Computed values

1. tetragonal Mn-Nb-Fe compound Mn<sub>3</sub>NbFe<sub>2</sub> (space group P4/mmm): DFT-PBEsol minimum optical phonon frequency ω<sub>min</sub> at the Γ point (imaginary modes negative) 124.1 cm⁻¹
2. BaFe2Si (space group P63/mmc): MACE-MPA-0 (machine-learned potential) minimum optical phonon frequency ω<sub>min</sub> at the Γ point (imaginary modes negative) 42.89 cm⁻¹
3. monoclinic Ag-In compound Ag<sub>3</sub>In<sub>5</sub> (space group Cm): PET-MAD-S 1.6 (machine-learned potential) minimum optical phonon frequency ω<sub>min</sub> at the Γ point (imaginary modes negative) 23.06 cm⁻¹
4. Al5PtCo2 (space group I4/mmm): DFT-HSE06 minimum optical phonon frequency ω<sub>min</sub> at the Γ point (imaginary modes negative) 51.71 cm⁻¹
5. monoclinic Co-In-Ni compound CoIn<sub>4</sub>Ni<sub>8</sub> (space group C2/m): MACE-MPA-0 (machine-learned potential) minimum optical phonon frequency ω<sub>min</sub> at the Γ point (imaginary modes negative) 55.75 cm⁻¹
6. monoclinic K<sub>4</sub>LiCuAsBi (space group Cm): PET-OMAD-S (machine-learned potential) minimum optical phonon frequency ω<sub>min</sub> at the Γ point (imaginary modes negative) 53.12 cm⁻¹
7. orthorhombic rubidium silver zirconium selenide Rb<sub>2</sub>Ag<sub>2</sub>ZrSe<sub>4</sub> (space group C222): PET-MAD-S 1.6 (machine-learned potential) minimum optical phonon frequency ω<sub>min</sub> at the Γ point (imaginary modes negative) 30.87 cm⁻¹
8. InAlPAs (space group Pmm2), -1.5% uniaxial strain along [001]: DFT-PBEsol minimum optical phonon frequency ω<sub>min</sub> at the Γ point (imaginary modes negative) 75.92 cm⁻¹
9. tetragonal Ru-Ni-Pt compound RuNiPt<sub>6</sub> (space group I4/mmm): MACE-MPA-0 (machine-learned potential) minimum optical phonon frequency ω<sub>min</sub> at the Γ point (imaginary modes negative) 79.31 cm⁻¹
10. trigonal Ti<sub>2</sub>SiWC<sub>4</sub> (space group P3m1): MACE-MPA-0 (machine-learned potential) minimum optical phonon frequency ω<sub>min</sub> at the Γ point (imaginary modes negative) 37.08 cm⁻¹
11. hexagonal Ce-Zn-Pb compound CeZnPb (space group P6<sub>3</sub>/mmc): SevenNet-l3i5 (machine-learned potential) minimum optical phonon frequency ω<sub>min</sub> at the Γ point (imaginary modes negative) -77.39 cm⁻¹
12. tetragonal Sc-Mo-Ir compound Sc<sub>4</sub>MoIr<sub>3</sub> (space group I4/mmm): DFT-PBEsol minimum optical phonon frequency ω<sub>min</sub> at the Γ point (imaginary modes negative) 103.3 cm⁻¹